Simulation summary

| compound | system | functional | remark | result |
|---|---|---|---|---|
| short-circuited Mo(110)/wurtzite Al0.75Sc0.25N(0001)/Mo(110) capacitor | 8 cation planes thick, ordered alloy with zigzag chains of the rarer cation, bcc Mo strained to fit the film, abrupt single-domain model, planes counted from the interface that the polarization points away from | r2SCAN+rVV10 | not checked against measurements; the electrode is strained by up to 6.3% | density of states at the Fermi level in cation plane 7 0.0086 per eV per cation; density of states at the Fermi level in cation plane 8 0.048 per eV per cation |
| a shorted capacitor of polar (Pca21) Hf0.5Zr0.5O2 (001) between Mo(110) electrodes | 8 cation planes thick, ordered alloy, bcc Mo strained to fit the film, abrupt single-domain model, polarization counted from cubic fluorite, polarized from bottom to top, with one O vacancy between cation planes 7 and 8 from the bottom, on a site that is fourfold in the bulk, one per 79 Å², neutral cell, planes counted from the interface that the polarization points away from | r2SCAN+rVV10 | not checked against measurements | density of states at the Fermi level in cation plane 7 0.015 per eV per cation; density of states at the Fermi level in cation plane 8 0.16 per eV per cation |
| (0001)-oriented wurtzite-type GaN between Hf(0001) electrodes at zero bias | 8 cation planes thick, hcp Hf strained to fit the film, single domain, planes counted from the interface that the polarization points away from | r2SCAN+rVV10 | not checked against measurements; an interface reacted | density of states at the Fermi level in cation plane 7 0.059 per eV per cation; density of states at the Fermi level in cation plane 8 0.18 per eV per cation |
| shorted NbN/Hf0.5Zr0.5O2/NbN ferroelectric capacitor (Pca21 film, all layers (001)-oriented) | 8 cation planes thick, ordered alloy, rock-salt NbN strained to fit the film, abrupt single-domain model, polarization counted from cubic fluorite, planes counted from the interface that the polarization points away from | r2SCAN+rVV10 | not checked against measurements; the electrode is strained by up to 6.6%; the film became distorted at an interface | density of states at the Fermi level in cation plane 7 0.0089 per eV per cation; density of states at the Fermi level in cation plane 8 0.097 per eV per cation |
| (001)-oriented polar orthorhombic Hf0.5Zr0.5O2 (space group Pca2_1) between short-circuited oxygen-terminated IrO2(100) electrodes | 8 cation planes thick, ordered alloy, rutile IrO2 strained to fit the film, abrupt single-domain model, polarization counted from cubic fluorite, polarized from bottom to top, with one O moved from the film's outermost layer into the electrode at the bottom interface, one per 79 Å², neutral cell, planes counted from the interface that the polarization points away from | r2SCAN+rVV10 | not checked against measurements; the defect is spread over several sites; the film became distorted at an interface | density of states at the Fermi level in cation plane 7 0.0028 per eV per cation; density of states at the Fermi level in cation plane 8 0.047 per eV per cation |
| short-circuited metal-ferroelectric-metal capacitor of P4mm PbTiO3(001) with RuO2-terminated SrRuO3(001) as the metal | 17 cation planes thick, ending in PbO, cubic perovskite SrRuO3 strained to fit the film, abrupt single-domain model, with Ba in place of all the outermost cations at its top interface, polarized away from the top interface, planes counted from the interface that the polarization points away from | r2SCAN+rVV10 | not checked against measurements | density of states at the Fermi level in cation plane 7 1e-06 per eV per cation; density of states at the Fermi level in cation plane 8 2.6e-07 per eV per cation; density of states at the Fermi level in cation plane 9 1.5e-07 per eV per cation; density of states at the Fermi level in cation plane 10 1.9e-06 per eV per cation; density of states at the Fermi level in cation plane 11 9.6e-07 per eV per cation; density of states at the Fermi level in cation plane 12 4.5e-05 per eV per cation |
| a shorted capacitor of polar (Pca21) HfO2 (001) between Re(0001) electrodes | 8 cation planes thick, hcp Re strained to fit the film, abrupt single-domain model, polarization counted from cubic fluorite, planes counted from the interface that the polarization points away from | r2SCAN+rVV10 | not checked against measurements; the electrode is strained by up to 5.3% | density of states at the Fermi level in cation plane 7 0.0050 per eV per cation; density of states at the Fermi level in cation plane 8 0.14 per eV per cation |
| short-circuited Ta(110)/wurtzite AlN(0001)/Ta(110) capacitor | 8 cation planes thick, bcc Ta strained to fit the film, abrupt single-domain model, planes counted from the interface that the polarization points away from | r2SCAN+rVV10 | not checked against measurements | density of states at the Fermi level in cation plane 7 0.0035 per eV per cation; density of states at the Fermi level in cation plane 8 0.019 per eV per cation |